First-principles data

We ran HISS on an N vacancy with added O near the Al2O3/Al0.25Ga0.75N(0001) interface (Al2O3/Al0.25Ga0.75N interface 1, gallium-polar (0001) orientation of the Al0.25Ga0.75N, 1.5 Å into the Al0.25Ga0.75N) (remark: one site in one model; the defect moves or rebonds away from this site; not checked against measurements) and found that its final-minus-initial energy of the passivation reaction, exchanging atoms with molecular O2, at EF = Ev + Eg/2 of Al0.25Ga0.75N is -4.92 eV and its passivation reaction energy (negative if exothermic) from H2O, releasing H2 (Fermi level at mid-gap of Al0.25Ga0.75N) is -2.16 eV.